Task: estimate the GGA-PBEsol result for Ca3YNP2 in Immm (+1.5% uniaxial strain along [001]).
Answer: hole effective mass mh* harmonically averaged over directions 0.258 m0, E(ε) − E(0) 1.899 meV/atom and uniaxial stress (tension positive) 1.919 GPa

Q: What does GGA-PBEsol give for Mn3Fe2Co2 in R3m, rhombohedral (-0.5% biaxial strain in the (0001) plane)?
A: The density of states N(E) averaged over approximately EF ± 0.2 eV is 1.466 states/eV per atom, the E(ε) − E(0) is 1.100 meV/atom and the ⟨σ∥⟩ (tension positive) is -3.599 GPa.

Task: estimate the PET-OMat-S (machine-learned potential) result for Pd2Ag2Sn3 in Amm2, orthorhombic.
Answer: heat of formation -0.14 eV/atom

Task: estimate the LAK result for In4GeP2Te in I-42m, tetragonal.
Answer: conduction-band effective mass 0.06 m0

Task: estimate the sX-LDA result for CaNaAuGeS4 in C2, monoclinic (-4.5% biaxial strain in the (010) plane, other dimensions held).
Answer: computed bandgap 2.28 eV

Task: estimate the r²SCAN result for Ta3N5 in Cmcm (+3% uniaxial strain along [001], other dimensions held).
Answer: hole effective mass mh* harmonically averaged over directions 0.559 m0, E(ε) − E(0) 13.77 meV/atom and uniaxial stress (tension positive) 11.44 GPa

Q: What does GGA-PBEsol give for Co6Sn5Al in Cmmm, orthorhombic?
A: The net spin moment is 0.33 μB/atom.

Task: estimate the optB88-vdW result for RbKCdTe in F-43m, cubic.
Answer: average volume per atom 37.7 Å³ per atom

Q: What does HSE give for ScCuO3 in Pbcm, orthorhombic?
A: The computed lowest direct band-gap energy E_dir is 2.701 eV and the median energy of optical excitations is 4.975 eV.

Task: estimate the GGA-PBEsol result for Zn4SSe2Te in Pmm2, orthorhombic.
Answer: longest Se–X distance (X = first-shell neighbor) 2.460 angstrom

Q: What does vdW-DF-C09 give for a sheet of ZnI2?
A: The ionisation energy is 6.06 eV.

Task: estimate the GGA-PBEsol result for Co5Al4 in I4/mmm (-1.5% biaxial strain in the (001) plane).
Answer: average volume per atom 11.6 Å³ per atom